Calculated properties

With DD-r2SCAN, we obtain for a complex of a C atom occupying a Si lattice site and H at an interstitial site in beta-silicon nitride (spin-polarized, total moment 0 μB at charge state +1 and 1 μB at charge state 0) (remark: one charge is never the lowest (negative U); one vibration describes it poorly; such barriers missed their lab check, and real ones can be far lower) an electron capture barrier from Marcus theory (initial charge state +1) of 1.17 eV, a classical thermal barrier for hole capture from the 1D configuration-coordinate model, starting charge state 0 of 1.93 eV and an Eb (Marcus), hole capture, q = 0 of 0.99 eV.
Calculations on Zn on the In site in InGaZnO4 (IGZO) (P2/m, no. 10) (cations ordered, In site, first shell of 6 O with mean distance 2.19 Å, m_tot = 2 μB at q = +1 and 1 μB at q = 0) with HISS (remark: one vibration describes it poorly; from an extrapolated curve; such barriers missed their lab check, and real ones can be far lower) yield an electron capture barrier from Marcus theory (initial charge state +1) of 0.68 eV, a classical thermal barrier for hole capture from the 1D configuration-coordinate model, starting charge state 0 of 0.14 eV and an Eb (Marcus), hole capture, q = 0 of 0.09 eV.
With hybrid DFT (HSE06), we obtain for a Ru atom occupying an Al lattice site in α-aluminum oxide (R-3c, no. 167) (spin-polarized, total moment 0 μB at charge state -1 and 1 μB at charge state -2) (remark: one charge is never the lowest (negative U); from an extrapolated curve; such barriers missed their lab check, and real ones can be far lower) an electron capture barrier from Marcus theory (initial charge state -1) of 0.29 eV.
With DFT (r2SCAN), we obtain for F on O's site next to a vacancy of O in monoclinic HfO2 (P21/c) (on the O site with 4 Hf neighbours at a mean 2.20 Å and the O site with 3 Hf neighbours at a mean 2.08 Å, net spin 0 μB at charge -1 and 1 μB at charge -2) (remark: a lower electronic state was found; one charge would lose its carrier to a band; from an extrapolated curve; such barriers missed their lab check, and real ones can be far lower) an electron capture barrier from Marcus theory (initial charge state -1) of 0.23 eV.